Zn3BaK2F12 in R-3m by r²SCAN -> number of 2p electrons per fluorine atom in filled states 5.7, mean energy of the filled fluorine 2p states measured from the Fermi level -2.15 eV
Pt2LaSb2 in P21/m by r²SCAN (remark: metallic, and in good metals electrons carry most of the heat) -> B/G ratio 3.76, longitudinal wave velocity 3.73 km s⁻¹, transverse elastic wave velocity v_t 1.65 km s⁻¹, average elastic wave velocity v_m 1.87 km s⁻¹, θ_D 195 K, glass limit of κ_lat 0.48 W/mK
OsSbSe in P21/c by GW (G0W0 from r²SCAN) -> calculated smallest valence-to-conduction band separation at the same k-point 1.57 eV, quasiparticle weight at the valence band maximum 0.75, CBM quasiparticle weight Z 0.76, calculated SOC-corrected band gap 1.34 eV, calculated smallest same-k valence-to-conduction gap with SOC 1.51 eV
N2S3O in Cc by HSE -> calculated smallest valence-to-conduction band separation at the same k-point 3.15 eV, calculated SOC-corrected band gap 3.04 eV
KNbS3 in P21/m by r²SCAN+rVV10 -> CBM effective mass 0.61 m₀
CuPdBaSb2 in P4/nmm by r²SCAN -> V/N 24.2 Å3/atom
C14H9ClN2O2S in P-1 by r²SCAN+rVV10 shifted to the HSE06 gap -> RI (long-wavelength limit) 1.97, high-frequency dielectric constant ε_∞ 3.89, real part of the complex refractive index at 589 nm 2.09, optical birefringence (λ → ∞) 0.722, birefringence Δn at 589 nm 0.893, Abbe no. 9.6
CdAcIO6 in P312 by r²SCAN -> energy separation ΔE to the next valence band 0.00 eV
C4H12ORe in C2/c by r²SCAN+rVV10 -> Re spin moment magnitude (with SOC) 0.36 μB
Au2AgBa in R-3m by r²SCAN -> worst-axis resistivity scaling figure of merit ρ_0 × λ 62.6 ×10⁻¹⁶ Ω m²
Pd8Ga2Te in C2/m by r²SCAN -> stiffness matrix element C11 133 GPa, stiffness matrix element C12 115 GPa, stiffness matrix element C13 119 GPa, stiffness matrix element C22 198 GPa, stiffness matrix element C23 149 GPa, stiffness matrix element C33 190 GPa
Ca2N in Fd-3m by r²SCAN -> nearest-neighbour bond length d(Ca–N) 2.44 Å
OsPbBa2O6 in P-1 by r²SCAN -> barium 5d density of states at the Fermi energy per eV per barium atom 0.069, lead 6s density of states at the Fermi energy per eV per lead atom 0.028, lead 6p density of states at the Fermi energy per eV per lead atom 0.043, osmium 5d density of states at the Fermi energy per eV per osmium atom 1.66, oxygen 2p density of states at the Fermi energy per eV per oxygen atom 0.29
Sr2AuGa7 in P4mm by r²SCAN -> V/N 21.0 Å3/atom
GaIn2 in C2/m by r²SCAN -> intensity reflection coefficient at 450 nm 88 %, intensity reflection coefficient at 550 nm 87 %, intensity reflection coefficient at 633 nm 86 %, intensity reflection coefficient at 650 nm 86 %
MgAl3 in P63/mmc by r²SCAN -> ε′(633 nm) -53, absorptive part ε_2 of the complex permittivity for 633 nm light 25
Sn2V3Ti3 in Pmm2 by r²SCAN -> average Bader volume of Ti 12.8 Å^3, average Bader volume of V 15.0 Å^3, average Bader volume of Sn 25.9 Å^3
Al3Ni2Mg2 in C2/m by r²SCAN -> V/N 15.4 Å3/atom
Pt2MnLa in R-3m by r²SCAN -> intensity reflection coefficient at 450 nm 50 %, intensity reflection coefficient at 550 nm 50 %, intensity reflection coefficient at 633 nm 51 %, intensity reflection coefficient at 650 nm 52 %
LaBa7 in Fm-3m by r²SCAN -> net magnetization 0.027 T, Fermi-level spin polarization 67 %
Sn4Cu3RuLa2 in P-4m2 by r²SCAN -> DOS(E_F) 0.39 per eV per atom
PdNi2Hf in P4/mmm by r²SCAN -> absorptive part of the interband relative permittivity at 3 eV 27, absorptive part of the interband relative permittivity at 5 eV 8.1
NiLa2As2 in P63/mmc by r²SCAN -> ε′(633 nm) 9.0, absorptive part ε_2 of the complex permittivity for 633 nm light 18
Ru2CaB2 in I4/mmm by r²SCAN -> average Bader charge of Ca 1.46 e, average Bader charge of Ru -0.44 e, average Bader charge of B -0.29 e